Crystal  Space group  Case  Functional  Remark  Result
clean AlAs(110) surface  -  reaction NH3(g) → NH2* + H* (dissociative adsorption; NH2 goes to the Al atom and H to the As atom) at two bonded surface atoms (bare Al and bare As), simulation cell of area 1.36 nm²  r2SCAN+rVV10  -  change in the cell's outward dipole (at the transition state, from the surface before the step) 0.16 e Å; change in the cell's outward dipole (with the products adsorbed, from the surface before the step) 0.10 e Å
Ir_6 supported on hydroxylated α-Al₂O₃ (0001) with 15.3 bridging OH/nm²  -  most stable configuration found, no reaction with the surface  rev-vdW-DF2  the same calculation in r2SCAN+rVV10 missed its lab check; the intact adatom is only metastable  binding energy per atom against isolated adatoms (positive if bound) 3.20 eV; energy to detach one atom as an isolated adatom 4.86 eV
hafnon (HfSiO₄)  -  point defect Ag_Hf  HSE06  less sure for a partly filled d or f shell; the host's gap may be too narrow  transition level above valence band (-2/-3) 3.91 eV; transition level below conduction band (-2/-3) 3.33 eV
diamond cubic Si  No. 227  Oᵢ–Te_Si complex, net spin moment: 0 μB for charge +2, 1 μB for charge +1  HISS  from an extrapolated curve; such barriers missed their lab check, and real ones can be far lower  classical capture barrier from the configuration-coordinate curves (electron capture at charge +2) 1.19 eV
rutile-structured TiO₂ with Sb-for-Ti substitutions and Ti vacancies (4 and 1, respectively, per 12 f.u.)  -  lowest arrangement found, stress-free, space group Pmm2, the ideal rutile cell's axes a ≤ b  PBEsol  not checked against measurements; the rutile cell can't hold a distortion that may lower it; its symmetry isn't settled; undoped rutile TiO2 comes out much too soft; includes local shifts around the defects  mean polar displacement of Ti along a 0.000 Å; mean polar displacement of Ti along b 0.000 Å; mean polar displacement of Ti along c 0.056 Å
amorphous In-Ga mixed oxide with a molar In-to-Ga ratio of 1:2  -  O atom (bonded to 2 In and 1 Ga at 1.85 to 2.24 Å), pristine, quenched model 4  r2SCAN with semicore states  such values missed their lab check; a learned potential made the glass; the sign means little, as η is near 1  quadrupole coupling C_Q of ¹⁷O 3.55 MHz
α-cristobalite SiO2(101) with 4.9 single silanols per nm²  -  band of the C-C stretch of CH bonded to two C and Hf (mixed with the bend of CH bonded to two C and Hf; the 2nd highest in wavenumber of 3 such; 6 modes per cell) at the reacting site after the step O-H* + Hf(MeCp)2Me(OMe) → O-Hf(MeCp)2(OMe)* + CH4, 1.6 nm² cell  r2SCAN+rVV10  the product may have lower forms  share of the named motion in the band 61 %
thermal ALD of Rh on Rh(100) from Rh(cod)Cp, then H2O  -  doses: 10 Pa for 2 s then 100 Pa for 10 s, with 5 s purges, cod: 1,5-cyclooctadiene  a mean-field microkinetic model on RPBE//rev-vdW-DF2 (worse than guessing on published processes)  this model missed its lab check; the model has no sink for the precursor's carbon, so any that stays limits growth; saturation is unsure, as dense layers rebuild the surface; no growth of Rh; that may be false, as this functional puts deposition too far uphill  net Rh growth per cycle (100 °C) 0.00 atoms/nm²; net Rh growth per cycle (200 °C) 0.00 atoms/nm²; net Rh growth per cycle (300 °C) 0.00 atoms/nm²; net Rh growth per cycle (400 °C) 0.00 atoms/nm²
the aqueous equilibrium [Cd(C3H4N2)(H2O)5]²⁺ + C3H4N2 ⇌ [Cd(C3H4N2)2(H2O)4]²⁺ + H2O  -  ligand, in any protonation state: imidazole  ωB97M-V/SMD//B3LYP-D4 with no outer waters  this method missed its lab check; the method's mean absolute error on like measurements is 9.3 log units  log10 of the binding constant at 25 °C 2.8; standard Gibbs energy of reaction at 25 °C -15.9 kJ/mol
wurtzite CdS  P63mc  interstitial Ar, with the pure elements as reservoirs  r2SCAN+rVV10 with HSE06 band edges  a lower state may be missing; not checked against measurements  formation energy with Fermi level in mid gap 2.09 eV; most stable charge with Fermi level in mid gap 0.00 e
Si–O bond cleavage in Si(OSiH₃)₂F-OSiH₃ (a cluster model of SiO₂) by F⁻ in aqueous solution  -  3 added explicit waters, c(etchant) = 1 mol/L, along the associative path  LC-ωPBE-D3(BJ)/SMD//B3LYP-D4  this method missed its lab check; rough, as its top isn't a saddle  log10 of the Eyring rate per bond in s⁻¹ (25 °C, 1 mol/L of etchant) -1.7
aqueous cleavage of the Si-C bond of Si(OH)-CH2 at a corner of the cage Si4(CH2)6, whose other corners bear H (a cluster model of SiC) by water  -  pure water, 3 explicit water molecules added, associative alternative to the lowest pathway identified  PBE0-D3(BJ)/SMD//B3LYP-D4  this method missed its lab check  Gibbs energy barrier at 25 °C (largest rise from the reactants or any minimum reached first) 206.8 kJ/mol
bond-breaking step HCOOH* → CHOH* + oxygen adatom on ruthenium (101̄5) with a preadsorbed CO density of 8.9 nm⁻²  -  A = 1.35 nm²  r2SCAN+rVV10//rev-vdW-DF2  the same calculation in rev-vdW-DF2 missed its lab check on clean surfaces' barriers; the barrier may be too high, as the path starts above the reactants' lowest state; the layer rearranges into a higher form than its reference, and a lower one may exist; the search may have missed a lower arrangement of the layer  energy of the transition state relative to the gas-phase reactant 0.01 eV; energy of the transition state less that on the clean surface, both relative to the gas 0.74 eV
clean β-Mo₂N(001)  -  ordered monolayer of the thiol C6H6S (R-SH → RS* + ½ H2, R = phenyl), 3.69 molecules/nm², 2 per cell  r2SCAN+rVV10 on rev-vdW-DF2 geometries  not checked against measurements; r2SCAN+rVV10's magnetism here may be an artefact  work function of the uncoated surface 3.80 eV
wurtzite AlN  -  v_N–Ga_Al complex, charge 0, spin 1/2, about C1 symmetry, nucleus: N with 4 Al at 1.87 to 1.89 Å, 4.44 Å from the atom with the most spin  HSE06  -  isotropic ¹⁴N hyperfine coupling a 17.5 MHz; axial ¹⁴N hyperfine coupling b (A∥ = a + 2b) 1.83 MHz; quadrupole coupling eQVzz/h of ¹⁴N 0.15 MHz; field-gradient asymmetry η 0.22; net spin on the atom (in its Voronoi cell) 0.041 electrons; net s spin on the atom (in its PAW sphere) 0.006 electrons
product complex of the gas-phase ligand exchange Cu(iPr-amd) + SiH(CH3)3 → CuH + Si(CH3)3(N(C(CH3)(NCH(CH3)2))(CH(CH3)2))  -  singlet; iPr-amd: N,N'-diisopropylacetamidinate  ωB97X-D3(BJ)  -  Cu-N distance (bond that the reaction breaks) 1.96 Å; Cu-N Mayer bond order (bond that the reaction breaks) 0.42; Si-H distance (bond that the reaction breaks) 4.14 Å; Si-H Mayer bond order (bond that the reaction breaks) 0.00; Cu-H distance (bond that the reaction forms) 1.52 Å; Cu-H Mayer bond order (bond that the reaction forms) 0.98
amorphous In-Zn mixed oxide with a molar In-to-Zn ratio of 2:1  -  O atom (neighbours In at 2.04 Å (which has 4 O), In at 2.11 Å (6 O), In at 2.20 Å (5 O); 2.5 Å from the defect) at interstitial H (charge -1; as H on metal; nearest metals In at 1.8 Å, In at 1.8 Å, In at 3.2 Å, In at 3.5 Å and In at 3.6 Å)  r2SCAN ΔSCF  not checked against measurements; a learned potential made the glass; usually not the lowest form at this charge; includes a lasting rearrangement of the glass; without the cell's charged background, about 0.2 eV higher per unit of positive charge  core-level O 1s binding-energy shift (relative to its element's mean in the defect-free film) -0.55 eV
SiC  No. 186  substitutional Si on the C site at the Si core of the 90° Shockley partial on the basal plane, 4H polytype, Burgers vector 1/3⟨1-100⟩, line along ⟨11-20⟩, glide plane (0001), core structure: glide set, with the double-period reconstruction, one defect per 12.3 Å of line  r2SCAN  not checked against measurements  transition level above the bulk valence band (+1/0, in the bulk) 0.07 eV
gaseous SbH3  -  name: antimony trihydride  G0W0@ωB97X-D3(BJ)//ωB97X-D3(BJ)  -  binding energy of occupied level 1 (counted from the highest, with levels of like energy grouped) 9.9 eV
bare (001) surface of monoclinic HfO₂  -  surface Hf atom (bonded to 6 O, and to O of the adsorbate; 1.1 Å below the adsorbate-free surface's top heavy atom) beside intact adsorbed hexafluoroacetylacetone (enol), coverage = 0.95/nm2  r2SCAN+rVV10  the surface is metastable, as it has a lower form; at best metastable, as a reacted form is lower; a bond of the surface opens  shortest bond length Hf-O 2.00 Å; longest bond length Hf-O 2.30 Å; bond length Hf-O (to the adsorbate) 2.23 Å
gas-phase dissociation TiH(vinyl)3 → Ti(vinyl)3 + H  -  -  B2GP-PLYP-D3(BJ)//ωB97X-D3(BJ)  not checked against measurements  bond dissociation energy at 0 K 2.60 eV
gas-phase protolysis Hf(N(CH3)2)3Cp + HI → Hf(N(CH3)2)2CpI + HN(CH3)2  -  -  ωB97X-D3(BJ)  -  reaction entropy at 298 K and 1 bar 15.8 J/(mol K); zero-point contribution to the reaction enthalpy 19.3 kJ/mol
CoCl₂(101̄4) with a single CoCl₂ unit added  -  reaction Co* + 2 Cl* + 2 C2H6(g) → Co(C2H5)2(g) + 2 HCl(g) at the added Co atom (originally bonded to 4 Cl), cell area 1.49 nm²  r2SCAN+rVV10  this method missed its lab check on which materials etch; another spin state is close in energy  overall reaction energy per atom removed 5.21 eV
Si-O bond-breaking step in wet etching of a silylated oxide or low-k film by aqueous OH⁻ (cluster model Si(CH₂Cl)(CH₃)₂-OSiH₃)  -  3 added explicit waters, c(etchant) = 1 mol/L, along the associative path  ωB97M-V/SMD//B3LYP-D4  this method missed its lab check; the change with temperature is unreliable  Gibbs energy barrier at 80 °C (largest rise from the reactants or any minimum reached first) 74.8 kJ/mol; log10 of the Eyring rate per bond in s⁻¹ (80 °C, 1 mol/L of etchant) 1.8